DFT results

Formula & System & Method & Remark & ΔG(lower → upper point) at T = 25 °C using the barrier-determining pair from ωB97M-V [kJ mol⁻¹] \\
\hline
HCl-induced Si–H bond breaking in the silicon model cluster Si(SiH$_3$)$_3$–H in water & explicit solvation by 3 extra waters, 1 molar etchant in preassociated form, direct channel, not via an adduct & B3LYP-D4/C-PCM & this method missed its lab check & 108.1 \\
Si–O bond cleavage in Si(OH)$_3$-OSiH$_3$ (a cluster model of SiO$_2$) by F⁻ in aqueous solution & 2 additional explicit water molecules, 1 M etchant, associative mechanism & B3LYP-D4/C-PCM & this method missed its lab check & 66.8 \\
cleavage of the Si–C bond in Si(OSiH$_3$)(OH)$_2$-CH$_3$, a molecular model of low-k organosilicate glass, by aqueous HF & 3 additional explicit water molecules, 1 M etchant, associative mechanism & B3LYP-D4/C-PCM & this method missed its lab check & 183.9 \\
aqueous Ge–Si oxidation reaction between H$_2$O$_2$ and the Ge(SiH$_3$)(OH)$_2$–SiH$_3$ molecular cluster model of SiGe & explicit solvation by 4 extra waters, 1 molar etchant, oxidation in more than one elementary step & B3LYP-D4/C-PCM & this method missed its lab check; ωB97M-V's barriers for Ge and SiGe are far above those from measured etch rates & 70.7 \\
aqueous cleavage of the Al-O bond of [Al(OH)(H2O)4-OH2]²⁺ by water & +3 explicit H2O, pure H2O, H2O exchange & B3LYP-D4/C-PCM & this method missed its lab check; continuum solvation is poor at so high a charge; ωB97M-V's barriers on metals are below measured ones & 25.2 \\
Si(OSiH$_3$)(OH)$_2$-Cl + OH⁻ (aqueous Si–Cl cleavage, cluster model of residual Cl in SiO$_2$) & 3 extra explicit H2O, [etchant] = 1 M, direct route, no adduct & B3LYP-D4/C-PCM & this method missed its lab check & 59.2 \\
Si–Si bond cleavage in Si(GeH$_3$)(SiH$_3$)(OH)-SiH$_3$ (SiGe cluster model) by H2O in aqueous solution & 3 additional explicit water molecules, pure water, direct pathway without an adduct & B3LYP-D4/C-PCM & this method missed its lab check & 119.0 \\
Si–H oxidation reaction between Si(OH)$_3$-H and H$_2$O$_2$ in water & explicit solvation by 3 extra waters, 1 molar etchant, oxidation in more than one elementary step & B3LYP-D4/C-PCM & this method missed its lab check & 104.6 \\
the aqueous cleavage of the As-O bond of As(OH)2-OAs(OH)2 (a cluster model of the native oxide of a III-V compound of As) by HF & 3 further explicit waters, etchant at 1 mol/L, direct path with no adduct & B3LYP-D4/C-PCM & this method missed its lab check & 62.6 \\
aqueous oxidation of the Si-Sb bond of SiH2(OH)-SbH2 (a cluster model of antimony-doped silicon) by peracetic acid & explicit solvation by 3 extra waters, 1 molar etchant, oxidation in more than one elementary step & B3LYP-D4/C-PCM & this method missed its lab check; B3LYP-D4 and ωB97M-V disagree, so the saddle may be misplaced & 53.5 \\
the aqueous cleavage of the Si-N bond of Si(NH2)(OH)2-NHSiH3 (a cluster model of silicon nitride) by water (helped by H3PO4) & 3 further explicit waters, etchant at 1 mol/L, associative path & B3LYP-D4/C-PCM & this method missed its lab check; probably overstates the barrier, as another protonated group would leave first; ωB97M-V's Si-N barriers are far below those from measured etch rates & 37.6 \\
Si–Si backbond rupture by OH⁻ in an aqueous medium at a Si(100) site modeled as SiH(OH)-Si on an edge of a Si10 cage with H termination & 3 additional explicit water molecules, 1 M etchant, associative mechanism & B3LYP-D4/C-PCM & this method missed its lab check & 72.4 \\
aqueous cleavage of the B-O bond of B(OH)2-OSi(OH)3 (a cluster model of borosilicate glass) by acetic acid & 3 additional explicit water molecules, 1 M etchant, associative mechanism & B3LYP-D4/C-PCM & this method missed its lab check & 57.8 \\
aqueous cleavage of the Si-O bond of Si(OSi(OH)3)F2-OSi(OH)3 (a cluster model of SiO2) by HF with H3O⁺ & reactants plus 3 explicit H2O, preformed etchant complex conc. 1 M, associative mechanism & B3LYP-D4/C-PCM & this method missed its lab check & 32.4 \\
the aqueous oxidation of the Si-Si bond of Si(SiH3)2(OH)-SiH3 (a cluster model of silicon) by H2O2 & 3 further explicit waters, etchant at 1 mol/L, multistep oxidation & B3LYP-D4/C-PCM & this method missed its lab check & 101.2 \\
aqueous Ge(OH)$_2$F-OGe(OH)$_3$ + HF + H$_3$O⁺ reaction (Ge–O cleavage, GeO$_2$ cluster model) & reactants plus 3 explicit H2O, preformed etchant complex conc. 1 M, associative mechanism & B3LYP-D4/C-PCM & this method missed its lab check & 13.2 \\
aqueous cleavage of the Hf-O bond of Hf(OH)3-OTi(OH)3 (a cluster model of doped or mixed HfO2) by H2O2 (keeping its O-O bond) & 3 additional explicit waters, etchant concentration 1 mol/L, via initial coordination of the entering group to the metal & B3LYP-D4/C-PCM & this method missed its lab check; the metal has fewer neighbors than in many solids, so may react far more easily than its film; the metal may hold too few waters; ωB97M-V's barriers on metals are below measured ones; forms with a further bridge, which can be much lower, were left out & 62.4 \\
Si(SiH$_3$)$_3$–Br + HF reaction in water (Si–Br cleavage, cluster model of Si following a halogen etch) & no further explicit waters, etchant at 1 mol/L, direct path with no adduct & B3LYP-D4/C-PCM & this method missed its lab check & 149.0 \\
the aqueous cleavage of the Si-N bond of Si(CH2SiH3)(OH)2-NHSiH3 (a cluster model of SiCN) by OH⁻ & 3 further explicit waters, etchant at 1 mol/L, associative path & B3LYP-D4/C-PCM & this method missed its lab check; ωB97M-V's Si-N barriers are far below those from measured etch rates & 90.1 \\
the aqueous cleavage of the Si-N bond of SiF3-NHSiH3 (a cluster model of silicon nitride) by F⁻ & no further explicit waters, etchant at 1 mol/L, associative path & B3LYP-D4/C-PCM & this method missed its lab check; rough, as its top isn't a saddle; with so few waters the separated reactants lie too high, so the etchant seems too reactive; ωB97M-V's Si-N barriers are far below those from measured etch rates & 242.4 \\
the aqueous cleavage of the Si-N bond of Si(NH2)3-N(SiH3)2 (a cluster model of silicon nitride) by HF2⁻ & 3 further explicit waters, etchant at 1 mol/L, associative path & B3LYP-D4/C-PCM & this method missed its lab check; probably overstates the barrier, as another protonated group would leave first; ωB97M-V's Si-N barriers are far below those from measured etch rates & 83.2 \\
aqueous cleavage of the Si-O bond of SiF3-OSO2OH (a cluster model of SiO2 in sulfuric acid) by water (helped by H3PO4) & 3 additional explicit water molecules, 1 M etchant, associative mechanism & B3LYP-D4/C-PCM & this method missed its lab check; a lower path may exist & 48.4 \\
cleavage of the Si–N bond of the silicon nitride cluster model Si(OH)$_3$-NH$_2$ by H$_3$PO$_4$ in aqueous solution & 4 additional explicit water molecules, 1 M etchant, associative mechanism & B3LYP-D4/C-PCM & this method missed its lab check; ωB97M-V's Si-N barriers are far below those from measured etch rates & 14.6 \\
cleavage of the Si–O bond by HF in water for the Si(OSiH$_3$)F$_2$-OSiH$_3$ cluster model of SiO$_2$ & 6 additional explicit water molecules, 1 M etchant, associative mechanism & B3LYP-D4/C-PCM & this method missed its lab check & 62.7 \\
the aqueous cleavage of the Ge-Ge bond of GeH2(GeH3)-GeH3 (a cluster model of germanium) by HF with acetic acid & 3 further explicit waters, etchant at 1 mol/L, its parts already together, direct path with no adduct & B3LYP-D4/C-PCM & this method missed its lab check; ωB97M-V's barriers for Ge and SiGe are far above those from measured etch rates & 164.5 \\
the aqueous cleavage of the Ge-Si bond of Ge(OSiH3)2(SiH3)-SiH3 (a cluster model of SiGe under its native oxide) by HF2⁻ & 3 further explicit waters, etchant at 1 mol/L, associative path & B3LYP-D4/C-PCM & this method missed its lab check; rough, as its top isn't a saddle; ωB97M-V's barriers for Ge and SiGe are far above those from measured etch rates & 163.9 \\
aqueous cleavage of the Si-O bond of Si(CH2Cl)(OH)2-OSiH3 (a cluster model of a low-k film or a silane's monolayer) by HF with H3O⁺ & reactants plus 3 explicit H2O, preformed etchant complex conc. 1 M, associative mechanism & B3LYP-D4/C-PCM & this method missed its lab check & 73.2 \\
cleavage of the Si–N bond in the silicon nitride model cluster Si(NH$_2$)$_3$-NHSiH$_3$ by aqueous OH⁻ in the presence of N(CH$_3$)$_4$⁺ & reactants plus 3 explicit H2O, preformed etchant complex conc. 1 M, associative mechanism & B3LYP-D4/C-PCM & this method missed its lab check; ωB97M-V's Si-N barriers are far below those from measured etch rates & 75.1 \\
the aqueous cleavage of the Si-O bond of Si(OSiH3)F2-OSiH3 (a cluster model of SiO2) by HO2⁻ (keeping its O-O bond) & 3 further explicit waters, etchant at 1 mol/L, associative path & B3LYP-D4/C-PCM & this method missed its lab check & 68.5 \\
aqueous cleavage of the Ga-O bond of Ga(OH)2(H2O)-OIn(OH)2(H2O) (a cluster model of an oxide of In, Ga, Zn or Sn, such as IGZO or ITO) by F⁻ & 3 additional explicit waters, etchant concentration 1 mol/L, via initial coordination of the entering group to the metal & B3LYP-D4/C-PCM & this method missed its lab check; the metal has fewer neighbors than in many solids, so may react far more easily than its film; the metal may hold too few waters; ωB97M-V's barriers on metals are below measured ones; forms with a further bridge, which can be much lower, were left out & 30.2 \\
HCl attack in aqueous solution that breaks the Si–Si bond of the silicon model compound SiH$_3$-SiH$_3$ & explicit solvation by 3 extra waters, 1 molar etchant in preassociated form, direct channel, not via an adduct & B3LYP-D4/C-PCM & this method missed its lab check & 146.5 \\
cleavage of the Si–C bond in SiF$_3$-CH$_3$, a molecular model of low-k organosilicate glass, by aqueous HF & 2 additional explicit water molecules, 1 M etchant, associative mechanism & B3LYP-D4/C-PCM & this method missed its lab check & 159.7 \\